Computed values

* Se-Te-Ge glass (42 at.% Te and 8 at.% Ge, balance Se): r2SCAN+rVV10 (remark: a learned potential made the glass; this method failed its lab check; its conductivities tend to be low) AF thermal conductivity at 600 K 0.136 W m-1 K-1
* AlBaHfLaON glass (21.5 at.% Al, 10.3 at.% Ba, 7.7 at.% Hf, 3.4 at.% La, 44.4 at.% O and 12.5 at.% N): r2SCAN+rVV10 (remark: a learned potential made the glass; this method failed its lab check; its conductivities tend to be low) AF thermal conductivity at 600 K 0.725 W m-1 K-1
* amorphous Hf74Sc26 oxide: r2SCAN+rVV10 (remark: a learned potential made the glass; this method failed its lab check; its conductivities tend to be low) AF thermal conductivity at 100 K 0.411 W m-1 K-1, AF thermal conductivity at 150 K 0.577 W m-1 K-1, AF thermal conductivity at 200 K 0.703 W m-1 K-1, AF thermal conductivity at 250 K 0.793 W m-1 K-1, AF thermal conductivity at 400 K 0.938 W m-1 K-1, AF thermal conductivity at 500 K 0.982 W m-1 K-1
* aluminum phosphorus silicon boron oxide glass (P/(Al+P+Si+B) = 0.14, Si/(Al+P+Si+B) = 0.11, B/(Al+P+Si+B) = 0.07): r2SCAN+rVV10 (remark: a learned potential made the glass; this method failed its lab check; its conductivities tend to be low) AF thermal conductivity at 600 K 1.31 W m-1 K-1
* Te-Se-As glass (24 at.% Se and 13 at.% As, balance Te): r2SCAN+rVV10 (remark: a learned potential made the glass; this method failed its lab check; its conductivities tend to be low) AF thermal conductivity at 100 K 0.129 W m-1 K-1, AF thermal conductivity at 150 K 0.133 W m-1 K-1, AF thermal conductivity at 200 K 0.135 W m-1 K-1, AF thermal conductivity at 250 K 0.136 W m-1 K-1, AF thermal conductivity at 400 K 0.137 W m-1 K-1, AF thermal conductivity at 500 K 0.137 W m-1 K-1
* IGZO glass (Zn:In:Ga = 55:24:21): r2SCAN+rVV10 (remark: a learned potential made the glass; this method failed its lab check; its conductivities tend to be low) AF thermal conductivity at 100 K 0.450 W m-1 K-1, AF thermal conductivity at 150 K 0.573 W m-1 K-1, AF thermal conductivity at 200 K 0.654 W m-1 K-1, AF thermal conductivity at 250 K 0.709 W m-1 K-1, AF thermal conductivity at 400 K 0.791 W m-1 K-1, AF thermal conductivity at 500 K 0.816 W m-1 K-1
* SiAlON glass (28.8 at.% Si, 8.1 at.% Al, 49.9 at.% O and 13.3 at.% N): r2SCAN+rVV10 (remark: a learned potential made the glass; this method failed its lab check; its conductivities tend to be low) AF thermal conductivity at 600 K 1.26 W m-1 K-1
* Ge-Ti-O glass (cation ratio Ge:Ti = 56:44): r2SCAN+rVV10 (remark: a learned potential made the glass; this method failed its lab check; its conductivities tend to be low) AF thermal conductivity at 600 K 0.917 W m-1 K-1
* Al-Sc-La-O glass (cation ratio Al:Sc:La = 80:12:8): r2SCAN+rVV10 (remark: a learned potential made the glass; this method failed its lab check; its conductivities tend to be low) AF thermal conductivity at 100 K 0.487 W m-1 K-1, AF thermal conductivity at 150 K 0.753 W m-1 K-1, AF thermal conductivity at 200 K 0.954 W m-1 K-1, AF thermal conductivity at 250 K 1.10 W m-1 K-1, AF thermal conductivity at 400 K 1.35 W m-1 K-1, AF thermal conductivity at 500 K 1.43 W m-1 K-1
* zirconium lanthanum oxide glass (Zr₀.₇₈La₀.₂₂O₁.₈₉): r2SCAN+rVV10 (remark: a learned potential made the glass; this method failed its lab check; its conductivities tend to be low) AF thermal conductivity at 100 K 0.463 W m-1 K-1, AF thermal conductivity at 150 K 0.650 W m-1 K-1, AF thermal conductivity at 200 K 0.782 W m-1 K-1, AF thermal conductivity at 250 K 0.873 W m-1 K-1, AF thermal conductivity at 400 K 1.01 W m-1 K-1, AF thermal conductivity at 500 K 1.05 W m-1 K-1
* Te-Ge glass (14 at.% Ge, balance Te): r2SCAN+rVV10 (remark: a learned potential made the glass; this method failed its lab check; its conductivities tend to be low) AF thermal conductivity at 600 K 0.130 W m-1 K-1
* ZrSiO₄ glass: r2SCAN+rVV10 (remark: a learned potential made the glass; this method failed its lab check; its conductivities tend to be low) AF thermal conductivity at 100 K 0.397 W m-1 K-1, AF thermal conductivity at 150 K 0.542 W m-1 K-1, AF thermal conductivity at 200 K 0.643 W m-1 K-1, AF thermal conductivity at 250 K 0.716 W m-1 K-1, AF thermal conductivity at 400 K 0.844 W m-1 K-1, AF thermal conductivity at 500 K 0.889 W m-1 K-1
* amorphous Sn9Te74S17: r2SCAN+rVV10 (remark: a learned potential made the glass; this method failed its lab check; its conductivities tend to be low) AF thermal conductivity at 600 K 0.137 W m-1 K-1
* amorphous Ge44Sb17Se39: r2SCAN+rVV10 (remark: a learned potential made the glass; this method failed its lab check; its conductivities tend to be low) AF thermal conductivity at 600 K 0.199 W m-1 K-1
* Hf-Ti-O glass (cation ratio Hf:Ti = 56:44): r2SCAN+rVV10 (remark: a learned potential made the glass; this method failed its lab check; its conductivities tend to be low) AF thermal conductivity at 100 K 0.401 W m-1 K-1, AF thermal conductivity at 150 K 0.577 W m-1 K-1, AF thermal conductivity at 200 K 0.713 W m-1 K-1, AF thermal conductivity at 250 K 0.814 W m-1 K-1, AF thermal conductivity at 400 K 0.982 W m-1 K-1, AF thermal conductivity at 500 K 1.04 W m-1 K-1
* amorphous Zn57Sn43 oxide: r2SCAN+rVV10 (remark: a learned potential made the glass; this method failed its lab check; its conductivities tend to be low) AF thermal conductivity at 100 K 0.461 W m-1 K-1, AF thermal conductivity at 150 K 0.605 W m-1 K-1, AF thermal conductivity at 200 K 0.702 W m-1 K-1, AF thermal conductivity at 250 K 0.770 W m-1 K-1, AF thermal conductivity at 400 K 0.873 W m-1 K-1, AF thermal conductivity at 500 K 0.903 W m-1 K-1
* Te-Sb-Ge glass (34 at.% Sb and 31 at.% Ge, balance Te): r2SCAN+rVV10 (remark: a learned potential made the glass; this method failed its lab check; its conductivities tend to be low) AF thermal conductivity at 100 K 0.152 W m-1 K-1, AF thermal conductivity at 150 K 0.158 W m-1 K-1, AF thermal conductivity at 200 K 0.161 W m-1 K-1, AF thermal conductivity at 250 K 0.162 W m-1 K-1, AF thermal conductivity at 400 K 0.163 W m-1 K-1, AF thermal conductivity at 500 K 0.164 W m-1 K-1
* Si:H glass (27 at.% H, 2.288 g/cc): r2SCAN+rVV10 (remark: a learned potential made the glass; this method failed its lab check; its conductivities tend to be low) AF thermal conductivity at 100 K 0.375 W m-1 K-1, AF thermal conductivity at 150 K 0.479 W m-1 K-1, AF thermal conductivity at 200 K 0.542 W m-1 K-1, AF thermal conductivity at 250 K 0.582 W m-1 K-1, AF thermal conductivity at 400 K 0.637 W m-1 K-1, AF thermal conductivity at 500 K 0.652 W m-1 K-1
* HfAlScON glass (24.6 at.% Hf, 10.2 at.% Al, 6.1 at.% Sc, 29.5 at.% O and 29.5 at.% N): r2SCAN+rVV10 (remark: a learned potential made the glass; this method failed its lab check; its conductivities tend to be low) AF thermal conductivity at 600 K 0.958 W m-1 K-1
* silicon phosphorus strontium oxide glass (P/(Si+P+Sr) = 0.21, Sr/(Si+P+Sr) = 0.1): r2SCAN+rVV10 (remark: a learned potential made the glass; the cells have voids; this method failed its lab check; its conductivities tend to be low) AF thermal conductivity at 600 K 0.910 W m-1 K-1
* IGTO glass (Ga:In:Sn = 47:29:24): r2SCAN+rVV10 (remark: a learned potential made the glass; this method failed its lab check; its conductivities tend to be low) AF thermal conductivity at 100 K 0.455 W m-1 K-1, AF thermal conductivity at 150 K 0.604 W m-1 K-1, AF thermal conductivity at 200 K 0.707 W m-1 K-1, AF thermal conductivity at 250 K 0.779 W m-1 K-1, AF thermal conductivity at 400 K 0.892 W m-1 K-1, AF thermal conductivity at 500 K 0.927 W m-1 K-1
* Te-Si glass (48 at.% Si, balance Te): r2SCAN+rVV10 (remark: a learned potential made the glass; this method failed its lab check; its conductivities tend to be low) AF thermal conductivity at 600 K 0.146 W m-1 K-1
* indium hafnium zinc gallium oxide glass (Hf/(In+Hf+Zn+Ga) = 0.24, Zn/(In+Hf+Zn+Ga) = 0.12, Ga/(In+Hf+Zn+Ga) = 0.07): r2SCAN+rVV10 (remark: a learned potential made the glass; this method failed its lab check; its conductivities tend to be low) AF thermal conductivity at 600 K 0.926 W m-1 K-1
* indium tin aluminum oxide glass (Sn/(In+Sn+Al) = 0.18, Al/(In+Sn+Al) = 0.11): r2SCAN+rVV10 (remark: a learned potential made the glass; this method failed its lab check; its conductivities tend to be low) AF thermal conductivity at 100 K 0.433 W m-1 K-1, AF thermal conductivity at 150 K 0.570 W m-1 K-1, AF thermal conductivity at 200 K 0.665 W m-1 K-1, AF thermal conductivity at 250 K 0.731 W m-1 K-1, AF thermal conductivity at 400 K 0.832 W m-1 K-1, AF thermal conductivity at 500 K 0.862 W m-1 K-1